Zr₃TiTa₂Ge₄ (Amm2)
functional: MS2
remark: doubtful: it includes the strain energy of another functional's geometry
ΔH_mix relative to Ti₂TaGe₂ (P4/mbm) and Zr₂TaGe₂ (P4/mbm): 15.31 meV/atom